Relaxed structures from a DFT study of the Zn vacancy at the threading edge (a-type) dislocation in ZnO (P63mc)

They can include metastable forms and reference structures, such as a clean host or a free molecule. Learned potentials proposed many of the starting structures, and made any amorphous part.

The defect in the dipole's cell (O340Zn339), relaxed in r2SCAN:
679
Lattice="27.3351 0 0 1.646 28.0585 -0.0001 0 0 10.4225" pbc="T T T"
Zn 19.762 11.265 0.002
Zn 22.881 11.267 0.002
Zn 21.315 14.04 0.026
Zn 16.924 17.355 0.014
Zn 25.696 17.354 0.013
Zn 17.827 22.919 0.009
Zn 24.761 22.894 0.007
O 23.877 20.11 1.847
O 3.352 8.89 1.949
O 9.123 9.229 1.941
O 6.185 9.275 1.932
O 4.564 12.01 1.944
O 10.745 11.976 1.947
O 7.668 12.126 1.95
O 19.868 17.078 1.913
O 22.754 17.07 1.912
O 18.729 20.122 1.852
O 15.651 20.339 1.933
O 26.959 20.329 1.93
O 21.292 22.766 1.925
O 19.641 0.175 1.975
O 23.029 0.199 1.975
O 16.257 0.252 1.976
O 26.46 0.321 1.975
O 12.838 0.425 1.978
O 2.579 0.502 1.977
O 6.011 0.645 1.983
O 9.409 0.617 1.983
O 17.961 2.918 1.974
O 21.334 2.887 1.973
O 24.722 2.94 1.973
O 14.574 3.032 1.975
O 0.812 3.076 1.974
O 11.149 3.234 1.981
O 4.265 3.286 1.982
O 7.707 3.45 1.996
O 19.668 5.63 1.971
O 23.004 5.634 1.97
O 16.332 5.707 1.97
O 26.359 5.722 1.969
O 2.417 5.896 1.97
O 12.968 5.864 1.972
O 9.532 6.143 1.985
O 5.879 6.204 1.986
O 21.329 8.428 1.967
O 18.144 8.483 1.965
O 24.516 8.488 1.965
O 15.012 8.643 1.961
O 27.651 8.657 1.959
O 11.967 8.855 1.954
O 19.771 11.29 1.964
O 22.873 11.29 1.964
O 16.71 11.464 1.96
O 25.936 11.468 1.958
O 1.613 11.714 1.954
O 13.695 11.694 1.956
O 21.316 14.109 1.974
O 18.299 14.277 1.953
O 24.335 14.273 1.952
O 15.3 14.534 1.956
O 27.333 14.542 1.955
O 2.997 14.788 1.953
O 12.304 14.766 1.955
O 6.09 14.928 1.956
O 9.229 14.92 1.957
O 16.914 17.361 1.971
O 25.708 17.357 1.969
O 1.396 17.577 1.956
O 13.895 17.569 1.958
O 4.498 17.716 1.959
O 10.806 17.709 1.96
O 7.655 17.76 1.96
O 2.801 20.456 1.953
O 6.032 20.527 1.959
O 9.273 20.53 1.96
O 12.491 20.462 1.955
O 24.752 22.845 1.991
O 17.838 22.87 1.993
O 14.384 23.105 1.969
O 28.226 23.07 1.966
O 4.29 23.205 1.968
O 11.01 23.225 1.97
O 7.654 23.258 1.969
O 19.598 25.533 1.979
O 22.98 25.513 1.979
O 26.409 25.628 1.976
O 16.18 25.687 1.977
O 2.532 25.811 1.972
O 5.957 25.944 1.975
O 12.748 25.882 1.976
O 9.352 25.969 1.976
Zn 16.242 2.133 2.591
Zn 19.64 2.052 2.591
Zn 23.039 2.078 2.591
Zn 26.464 2.203 2.591
Zn 12.818 2.313 2.591
Zn 2.583 2.388 2.592
Zn 6.019 2.54 2.595
Zn 9.384 2.514 2.594
Zn 17.982 4.789 2.594
Zn 21.337 4.758 2.595
Zn 24.7 4.812 2.594
Zn 0.757 4.95 2.592
Zn 14.616 4.905 2.593
Zn 11.2 5.11 2.595
Zn 4.203 5.161 2.596
Zn 7.701 5.357 2.6
Zn 19.72 7.493 2.602
Zn 22.94 7.497 2.601
Zn 16.528 7.564 2.599
Zn 26.137 7.577 2.598
Zn 1.921 7.715 2.593
Zn 13.412 7.692 2.595
Zn 4.926 7.909 2.592
Zn 10.393 7.871 2.595
Zn 18.182 10.336 2.604
Zn 21.322 10.281 2.606
Zn 24.465 10.341 2.603
Zn 15.118 10.499 2.596
Zn 27.532 10.512 2.595
Zn 3.204 10.74 2.586
Zn 12.11 10.709 2.588
Zn 6.146 11.101 2.601
Zn 9.164 11.062 2.604
Zn 19.746 13.13 2.608
Zn 22.887 13.13 2.608
Zn 16.705 13.317 2.594
Zn 25.933 13.321 2.593
Zn 1.592 13.571 2.59
Zn 13.711 13.551 2.591
Zn 10.716 13.82 2.598
Zn 4.589 13.852 2.598
Zn 7.657 13.964 2.605
Zn 21.309 15.937 2.604
Zn 18.287 16.117 2.606
Zn 24.337 16.113 2.603
Zn 15.319 16.39 2.602
Zn 27.308 16.398 2.601
Zn 2.993 16.641 2.597
Zn 12.303 16.62 2.598
Zn 6.089 16.78 2.601
Zn 9.216 16.771 2.601
Zn 17.122 19.233 2.573
Zn 25.486 19.227 2.569
Zn 1.244 19.44 2.58
Zn 14.04 19.433 2.583
Zn 4.432 19.579 2.586
Zn 7.652 19.623 2.59
Zn 10.867 19.571 2.588
Zn 19.637 21.786 2.609
Zn 22.946 21.768 2.61
Zn 16.065 22.177 2.563
Zn 26.532 22.164 2.56
Zn 2.617 22.319 2.576
Zn 12.673 22.324 2.579
Zn 5.983 22.396 2.585
Zn 9.325 22.397 2.586
Zn 21.284 24.624 2.565
Zn 24.714 24.723 2.574
Zn 17.86 24.752 2.575
Zn 28.178 24.945 2.581
Zn 14.421 24.982 2.583
Zn 4.273 25.082 2.586
Zn 7.659 25.134 2.59
Zn 11.03 25.101 2.589
Zn 19.578 27.416 2.588
Zn 22.985 27.395 2.588
Zn 26.415 27.512 2.587
Zn 16.156 27.575 2.587
Zn 2.538 27.693 2.588
Zn 5.971 27.828 2.591
Zn 12.728 27.768 2.59
Zn 9.35 27.852 2.594
Zn 22.656 18.843 2.656
Zn 19.955 18.854 2.654
Zn 7.639 8.385 2.777
O 21.309 20.268 2.981
O 4.907 7.906 4.547
O 6.165 11.051 4.549
O 17.015 19.228 4.544
O 25.595 19.224 4.54
O 19.64 2.071 4.58
O 23.038 2.099 4.58
O 16.243 2.151 4.581
O 26.466 2.234 4.579
O 12.815 2.337 4.583
O 2.585 2.414 4.583
O 6.016 2.546 4.59
O 9.386 2.52 4.59
O 17.984 4.803 4.576
O 21.336 4.774 4.576
O 24.698 4.83 4.575
O 14.618 4.919 4.577
O 0.756 4.97 4.575
O 11.196 5.126 4.585
O 4.209 5.18 4.585
O 7.706 5.32 4.602
O 19.72 7.497 4.57
O 22.938 7.502 4.569
O 16.529 7.563 4.566
O 26.133 7.578 4.564
O 1.916 7.714 4.556
O 13.412 7.689 4.559
O 10.399 7.868 4.554
O 7.626 8.062 4.611
O 18.174 10.324 4.567
O 21.321 10.273 4.569
O 24.47 10.33 4.566
O 15.102 10.48 4.562
O 27.546 10.495 4.56
O 3.212 10.739 4.554
O 12.099 10.703 4.557
O 9.139 11.004 4.555
O 19.737 13.104 4.567
O 22.893 13.105 4.567
O 16.671 13.279 4.559
O 25.966 13.284 4.557
O 13.694 13.538 4.562
O 1.609 13.559 4.56
O 4.606 13.829 4.558
O 10.696 13.793 4.56
O 7.656 13.937 4.56
O 21.307 15.88 4.554
O 18.226 16.039 4.557
O 24.397 16.036 4.555
O 15.304 16.378 4.57
O 27.322 16.386 4.568
O 3.009 16.624 4.564
O 12.286 16.602 4.566
O 6.095 16.765 4.565
O 9.208 16.755 4.566
O 19.731 18.694 4.599
O 22.879 18.685 4.6
O 1.297 19.427 4.559
O 13.987 19.418 4.561
O 4.452 19.57 4.564
O 7.652 19.617 4.567
O 10.846 19.562 4.566
O 19.429 21.913 4.644
O 23.156 21.901 4.647
O 16.006 22.191 4.573
O 26.591 22.182 4.571
O 2.637 22.332 4.571
O 12.652 22.334 4.573
O 5.987 22.406 4.573
O 9.32 22.407 4.574
O 21.284 24.598 4.585
O 17.836 24.818 4.576
O 24.738 24.794 4.575
O 14.408 25.013 4.577
O 28.19 24.983 4.575
O 4.277 25.106 4.577
O 11.025 25.121 4.579
O 7.659 25.152 4.578
O 19.58 27.428 4.585
O 22.982 27.409 4.584
O 16.149 27.611 4.581
O 26.422 27.555 4.579
O 2.542 27.727 4.58
O 5.971 27.849 4.582
O 12.724 27.791 4.583
O 9.347 27.87 4.585
Zn 21.308 19.85 4.942
Zn 5.934 6.253 5.145
Zn 19.64 0.187 5.197
Zn 23.025 0.213 5.194
Zn 16.259 0.263 5.193
Zn 12.833 0.449 5.194
Zn 26.463 0.352 5.194
Zn 2.583 0.53 5.196
Zn 9.407 0.63 5.197
Zn 6.01 0.658 5.197
Zn 17.96 2.929 5.196
Zn 21.333 2.899 5.196
Zn 14.573 3.044 5.192
Zn 24.721 2.954 5.193
Zn 0.816 3.098 5.191
Zn 4.271 3.31 5.19
Zn 11.144 3.252 5.19
Zn 7.705 3.433 5.194
Zn 19.667 5.63 5.195
Zn 23.005 5.636 5.194
Zn 16.326 5.705 5.189
Zn 26.366 5.722 5.185
Zn 2.44 5.901 5.168
Zn 12.952 5.863 5.174
Zn 9.493 6.167 5.154
Zn 21.328 8.413 5.205
Zn 18.141 8.466 5.202
Zn 24.517 8.471 5.201
Zn 15.009 8.623 5.197
Zn 27.651 8.637 5.196
Zn 11.975 8.845 5.193
Zn 3.338 8.884 5.19
Zn 6.189 9.233 5.202
Zn 9.101 9.177 5.21
Zn 19.762 11.256 5.214
Zn 22.88 11.258 5.213
Zn 16.69 11.43 5.204
Zn 25.953 11.435 5.203
Zn 1.618 11.702 5.194
Zn 13.687 11.679 5.195
Zn 4.577 11.99 5.196
Zn 10.728 11.95 5.197
Zn 7.667 12.107 5.207
Zn 21.315 14.045 5.208
Zn 18.258 14.209 5.216
Zn 24.375 14.206 5.215
Zn 15.283 14.519 5.195
Zn 27.349 14.529 5.194
Zn 3.013 14.775 5.199
Zn 12.285 14.75 5.2
Zn 6.095 14.92 5.206
Zn 9.223 14.91 5.206
Zn 16.905 17.371 5.17
Zn 25.716 17.369 5.169
Zn 1.413 17.577 5.201
Zn 13.876 17.567 5.202
Zn 4.506 17.717 5.205
Zn 10.796 17.708 5.206
Zn 7.654 17.762 5.206
Zn 18.609 20.158 5.246
Zn 24.001 20.15 5.247
Zn 15.58 20.368 5.211
Zn 27.03 20.361 5.208
Zn 2.83 20.475 5.202
Zn 6.039 20.542 5.204
Zn 9.265 20.543 5.204
Zn 12.461 20.477 5.204
Zn 21.292 22.701 5.228
Zn 17.776 22.942 5.185
Zn 24.814 22.921 5.187
Zn 14.364 23.14 5.197
Zn 28.245 23.111 5.196
Zn 4.295 23.232 5.197
Zn 11.003 23.249 5.199
Zn 7.654 23.28 5.199
Zn 19.603 25.527 5.186
Zn 22.973 25.508 5.186
Zn 16.169 25.722 5.193
Zn 26.419 25.669 5.194
Zn 2.537 25.845 5.196
Zn 12.742 25.907 5.197
Zn 5.958 25.967 5.197
Zn 9.35 25.989 5.198
Zn 19.819 16.917 5.261
Zn 22.803 16.907 5.259
O 21.313 20.023 6.848
O 6.185 9.273 7.144
O 25.727 17.353 7.149
O 19.641 0.177 7.187
O 23.031 0.202 7.185
O 16.255 0.254 7.186
O 26.465 0.328 7.186
O 12.832 0.432 7.189
O 2.581 0.504 7.189
O 6.011 0.646 7.195
O 9.407 0.619 7.195
O 17.961 2.918 7.185
O 21.334 2.888 7.184
O 24.723 2.94 7.184
O 14.573 3.032 7.186
O 0.814 3.078 7.186
O 11.147 3.236 7.192
O 4.265 3.286 7.193
O 7.706 3.45 7.208
O 19.668 5.629 7.182
O 23.004 5.633 7.182
O 16.331 5.706 7.182
O 26.359 5.72 7.181
O 2.419 5.896 7.181
O 12.967 5.863 7.183
O 9.531 6.144 7.196
O 5.88 6.204 7.197
O 21.329 8.424 7.178
O 18.143 8.479 7.176
O 24.516 8.483 7.176
O 15.01 8.639 7.173
O 27.653 8.652 7.172
O 3.352 8.888 7.161
O 11.967 8.854 7.165
O 9.123 9.227 7.152
O 19.77 11.281 7.176
O 22.875 11.281 7.176
O 16.705 11.453 7.173
O 25.941 11.457 7.172
O 1.615 11.71 7.165
O 13.694 11.69 7.167
O 4.566 12.008 7.155
O 10.744 11.974 7.158
O 7.668 12.125 7.161
O 21.316 14.087 7.161
O 18.287 14.255 7.178
O 24.348 14.25 7.177
O 15.296 14.526 7.168
O 27.338 14.533 7.167
O 3.001 14.785 7.165
O 12.3 14.764 7.166
O 6.091 14.927 7.168
O 9.228 14.919 7.168
O 19.844 17.025 7.218
O 22.78 17.011 7.216
O 16.895 17.357 7.151
O 1.41 17.578 7.169
O 13.881 17.57 7.171
O 4.504 17.717 7.171
O 10.801 17.711 7.172
O 7.655 17.762 7.172
O 18.6 20.194 7.221
O 24.014 20.182 7.22
O 15.608 20.346 7.182
O 27.005 20.335 7.179
O 2.822 20.463 7.173
O 6.037 20.531 7.175
O 9.267 20.533 7.176
O 12.471 20.468 7.175
O 21.29 22.772 7.217
O 17.788 22.932 7.177
O 24.8 22.906 7.177
O 14.374 23.114 7.183
O 28.236 23.079 7.18
O 4.294 23.21 7.18
O 11.006 23.23 7.182
O 7.654 23.262 7.181
O 19.593 25.538 7.183
O 22.984 25.518 7.182
O 26.422 25.647 7.185
O 16.167 25.705 7.187
O 2.536 25.815 7.185
O 5.958 25.946 7.187
O 12.744 25.886 7.188
O 9.35 25.971 7.189
Zn 19.965 18.897 7.617
Zn 22.652 18.88 7.609
Zn 19.506 21.926 7.712
Zn 23.072 21.902 7.707
Zn 16.242 2.135 7.802
Zn 19.64 2.054 7.804
Zn 23.039 2.08 7.803
Zn 26.466 2.208 7.803
Zn 12.816 2.318 7.803
Zn 2.584 2.39 7.805
Zn 6.019 2.541 7.807
Zn 9.383 2.515 7.806
Zn 17.982 4.789 7.806
Zn 21.337 4.758 7.807
Zn 24.7 4.812 7.806
Zn 14.616 4.905 7.804
Zn 0.758 4.951 7.803
Zn 11.199 5.111 7.807
Zn 4.204 5.161 7.808
Zn 7.7 5.357 7.812
Zn 19.72 7.491 7.814
Zn 22.94 7.495 7.814
Zn 16.527 7.561 7.812
Zn 26.137 7.574 7.811
Zn 1.923 7.713 7.807
Zn 13.41 7.69 7.808
Zn 4.926 7.908 7.804
Zn 10.392 7.87 7.807
Zn 18.181 10.331 7.817
Zn 21.322 10.276 7.819
Zn 24.466 10.335 7.816
Zn 15.113 10.492 7.81
Zn 27.538 10.505 7.809
Zn 3.206 10.737 7.797
Zn 12.108 10.706 7.8
Zn 6.146 11.099 7.813
Zn 9.163 11.06 7.816
Zn 19.749 13.121 7.819
Zn 22.883 13.122 7.818
Zn 16.691 13.301 7.812
Zn 25.948 13.304 7.811
Zn 13.705 13.546 7.8
Zn 1.599 13.566 7.799
Zn 4.592 13.849 7.809
Zn 10.712 13.817 7.809
Zn 7.657 13.961 7.817
Zn 21.308 15.895 7.832
Zn 18.234 16.094 7.81
Zn 24.393 16.088 7.81
Zn 15.305 16.385 7.794
Zn 27.323 16.392 7.793
Zn 3.004 16.636 7.806
Zn 12.292 16.615 7.807
Zn 6.092 16.778 7.812
Zn 9.212 16.769 7.812
Zn 17.041 19.194 7.824
Zn 25.573 19.187 7.825
Zn 1.286 19.434 7.808
Zn 13.999 19.426 7.809
Zn 4.446 19.577 7.807
Zn 7.652 19.622 7.809
Zn 10.852 19.569 7.809
Zn 16.05 22.185 7.781
Zn 26.545 22.171 7.778
Zn 2.623 22.326 7.793
Zn 12.666 22.33 7.796
Zn 5.984 22.4 7.8
Zn 9.323 22.401 7.801
Zn 21.285 24.661 7.797
Zn 17.844 24.797 7.799
Zn 24.73 24.768 7.799
Zn 14.415 24.99 7.8
Zn 28.183 24.953 7.798
Zn 4.276 25.086 7.801
Zn 7.659 25.136 7.804
Zn 11.028 25.104 7.804
Zn 19.577 27.422 7.797
Zn 22.986 27.401 7.797
Zn 26.421 27.527 7.801
Zn 16.15 27.589 7.8
Zn 2.54 27.698 7.802
Zn 5.972 27.831 7.804
Zn 12.725 27.773 7.803
Zn 9.349 27.854 7.807
Zn 7.639 8.383 7.987
O 20.54 18.814 9.667
O 22.076 18.808 9.664
O 19.495 21.947 9.745
O 23.087 21.933 9.742
O 19.64 2.073 9.792
O 23.04 2.101 9.791
O 16.241 2.153 9.792
O 26.466 2.231 9.791
O 12.815 2.333 9.796
O 2.584 2.409 9.796
O 6.015 2.542 9.802
O 9.386 2.516 9.803
O 17.984 4.805 9.788
O 21.337 4.776 9.788
O 24.699 4.832 9.787
O 14.618 4.921 9.788
O 0.756 4.97 9.787
O 11.197 5.126 9.797
O 4.208 5.179 9.797
O 7.706 5.319 9.814
O 19.72 7.5 9.782
O 22.938 7.506 9.781
O 16.529 7.567 9.778
O 26.133 7.582 9.776
O 1.913 7.718 9.769
O 13.415 7.694 9.772
O 4.906 7.907 9.759
O 10.399 7.869 9.766
O 7.625 8.063 9.822
O 18.174 10.331 9.78
O 21.321 10.279 9.783
O 24.47 10.337 9.779
O 15.112 10.493 9.776
O 27.536 10.508 9.775
O 3.208 10.742 9.765
O 12.102 10.707 9.769
O 9.14 11.006 9.767
O 6.164 11.053 9.761
O 19.741 13.114 9.778
O 22.889 13.116 9.778
O 16.698 13.311 9.778
O 25.938 13.317 9.776
O 13.704 13.545 9.772
O 1.598 13.566 9.771
O 4.601 13.833 9.769
O 10.7 13.797 9.772
O 7.656 13.94 9.772
O 21.308 15.86 9.777
O 18.303 16.119 9.773
O 24.319 16.116 9.772
O 15.348 16.389 9.771
O 27.277 16.399 9.769
O 2.987 16.629 9.776
O 12.307 16.607 9.778
O 6.088 16.769 9.778
O 9.215 16.759 9.778
O 17.333 19.183 9.789
O 25.275 19.179 9.788
O 1.177 19.423 9.786
O 14.107 19.413 9.788
O 4.411 19.571 9.784
O 7.652 19.619 9.785
O 10.887 19.563 9.786
O 16.061 22.164 9.788
O 26.537 22.155 9.785
O 2.615 22.318 9.785
O 12.675 22.32 9.787
O 5.981 22.4 9.787
O 9.326 22.4 9.788
O 21.284 24.643 9.797
O 17.846 24.799 9.8
O 24.728 24.774 9.8
O 14.418 24.99 9.794
O 28.18 24.959 9.792
O 4.272 25.094 9.791
O 7.659 25.144 9.792
O 11.03 25.11 9.793
O 19.577 27.435 9.794
O 22.985 27.416 9.793
O 26.421 27.545 9.793
O 16.15 27.602 9.795
O 2.539 27.716 9.793
O 5.97 27.842 9.795
O 12.727 27.781 9.796
O 9.348 27.863 9.797
Zn 19.64 0.188 10.408
Zn 23.027 0.215 10.407
Zn 16.256 0.266 10.407
Zn 26.462 0.347 10.407
Zn 12.834 0.445 10.407
Zn 2.58 0.524 10.407
Zn 9.409 0.624 10.408
Zn 6.01 0.653 10.408
Zn 17.959 2.93 10.408
Zn 21.334 2.9 10.408
Zn 14.571 3.046 10.404
Zn 24.723 2.956 10.405
Zn 0.816 3.098 10.403
Zn 4.27 3.308 10.401
Zn 11.144 3.251 10.402
Zn 7.706 3.431 10.405
Zn 19.666 5.633 10.407
Zn 23.006 5.638 10.406
Zn 16.325 5.709 10.4
Zn 26.366 5.726 10.397
Zn 2.438 5.903 10.38
Zn 12.953 5.867 10.386
Zn 9.493 6.167 10.366
Zn 5.933 6.252 10.357
Zn 21.328 8.418 10.416
Zn 18.141 8.472 10.414
Zn 24.517 8.477 10.413
Zn 15.012 8.632 10.408
Zn 27.648 8.646 10.407
Zn 11.975 8.848 10.405
Zn 3.337 8.887 10.402
Zn 6.189 9.234 10.413
Zn 9.101 9.179 10.421
Zn 16.699 11.453 10.414
Zn 25.945 11.458 10.414
Zn 1.616 11.707 10.407
Zn 13.689 11.684 10.408
Zn 4.576 11.992 10.407
Zn 10.729 11.953 10.409
Zn 7.666 12.109 10.419
Zn 18.287 14.258 10.416
Zn 24.345 14.256 10.416
Zn 15.288 14.527 10.41
Zn 27.344 14.537 10.409
Zn 3.009 14.776 10.413
Zn 12.29 14.752 10.413
Zn 6.093 14.922 10.418
Zn 9.224 14.912 10.419
Zn 19.886 17.014 10.399
Zn 22.735 17.008 10.399
Zn 1.388 17.569 10.416
Zn 13.901 17.559 10.418
Zn 4.494 17.714 10.419
Zn 10.808 17.705 10.419
Zn 7.654 17.76 10.419
Zn 18.949 20.189 10.357
Zn 23.646 20.176 10.354
Zn 15.767 20.311 10.396
Zn 26.842 20.303 10.395
Zn 2.757 20.454 10.409
Zn 6.02 20.532 10.412
Zn 9.284 20.533 10.413
Zn 12.535 20.456 10.41
Zn 21.295 22.709 10.361
Zn 14.401 23.107 10.405
Zn 28.209 23.077 10.404
Zn 4.28 23.216 10.408
Zn 11.019 23.233 10.409
Zn 7.654 23.269 10.41
Zn 19.604 25.538 10.408
Zn 22.973 25.519 10.409
Zn 16.176 25.711 10.409
Zn 26.412 25.657 10.409
Zn 2.528 25.83 10.407
Zn 12.751 25.893 10.407
Zn 5.955 25.958 10.408
Zn 9.353 25.98 10.409
